Simulation summary

Crystal; Symmetry; Case; Theory; Ionization energy [eV]
AgVF6; P42/mcm; (102) surface, ending in F over F and F, from the bulk band edges; HSE06; 9.15
Mg3HgS4; P-43m; (100) surface, Mg (out of MgHg) termination above 2 S, from the bulk band edges; r2SCAN; 5.63
PtSnTe; P213; (110) surface, a half layer of Te termination above Pt2SnTe, from the bulk band edges; HSE06; 5.08
θ-aluminium oxide; -; (001) surface, O termination above Al, from the bulk band edges; HSE06; 9.19
YAgHfS4; Imma; (001) surface, ending in Ag over 2 S, from the bulk band edges; r2SCAN; 5.43
Tl5Te2Cl; I4/mcm; (101) surface, ending in half a plane of Tl over Te, Tl, Cl, Tl, Te and 3 Tl, from the bulk band edges; HSE06; 3.79
Zr3SiO8; I-42m; (112) surface, 3 O termination above O and Zr3Si, from the bulk band edges; r2SCAN; 8.40
Ba2Si5N8; Pmn21; (001) surface, ending in Si over Ba, from the bulk band edges; r2SCAN; 3.52
Sr6Sc2Al4O15; C2; (001) surface, a half layer of Sr termination above O, from the bulk band edges; r2SCAN; 4.54
LiBa2GaS4; P21/m; (10-1) surface, Li termination above Ba, from the bulk band edges; HSE06; 4.61
Cu2InAlTe4; I-42m; (001) surface, a half layer of Cu termination above 2 Te, from the bulk band edges; HSE06; 5.00
Mg2SeS; P3m1; (10-10) surface, MgS termination above MgSe, from the bulk band edges; HSE06; 6.61
ZnSc2S4; Fd-3m; (110) surface, a half layer of ScS2 termination above ZnScS2, from the bulk band edges; HSE06; 6.68
Ca4N2S; Cmcm; (001) surface, a half layer of CaS termination above Ca, from the bulk band edges; HSE06; 2.89
SrZnPdF6; P312; (0001) surface, a half layer of ZnPd termination above 3 F, from the bulk band edges; HSE06; 7.95
SrGa2(P2O7)2; P-1; (001) surface, a half layer of SrGa termination above O, from the bulk band edges; HSE06; 6.87
double perovskite Ca2MnWO6; -; (10-1) surface, O termination above O, O and Ca, from the bulk band edges; r²SCAN+U; 5.49
K2NaTlO3; P21/c; (001) surface, O termination above 2 K, from the bulk band edges; r2SCAN; 4.79
Y3TaO7; C2221; (110) surface, ending in O over O, O and O, from the bulk band edges; r2SCAN; 7.10
Sr2Si5N8; Pmn21; (010) surface, ending in Si over 2 N, from the bulk band edges; r2SCAN; 4.36
Hg2ZnS3; Cmc21; (100) surface, HgS termination above ZnS, from the bulk band edges; r2SCAN; 5.88
LaGaOSe2; Pca21; (010) surface, Se termination above Ga, from the bulk band edges; HSE06; 7.29
Li2Ti6O13 (lithium hexatitanate); C2/m; (010) surface, Li2Ti6O13 termination above Li2Ti6O13, from the bulk band edges; r2SCAN; 7.25
SrV2O6 (strontium metavanadate); C2/c; (100) surface, a half layer of O termination above O, V, a half layer of O and Sr, from the bulk band edges; HSE06; 9.55
SrCaMo2O8; I-4m2; (101) surface, Sr termination above 2 O, from the bulk band edges; HSE06; 6.88
SrGaSbO; P63mc; (11-20) surface, ending in SrGaSbO over SrGaSbO, from the bulk band edges; HSE06; 4.03
AlTiNbO6; P42nm; (100) surface, ending in 3 O over AlTiNb, from the bulk band edges; r2SCAN; 7.87
ScAlCO; R-3m; (10-11) surface, a half layer of Sc termination above O, from the bulk band edges; r2SCAN; 2.83
Sr7Zr(BO3)6; R-3; (10-11) surface, ending in Sr over O, from the bulk band edges; r2SCAN; 4.92
beta-silver vanadium trioxide; Cm; (100) surface, a half layer of Ag termination above O, from the bulk band edges; r2SCAN; 6.73
K2MoO3S; C2/m; (100) surface, K termination above O, from the bulk band edges; r2SCAN; 4.17
K2MnF4; I4/mmm; (110) surface, ending in half a plane of F over K2MnF2, from the bulk band edges; r²SCAN+U; 5.26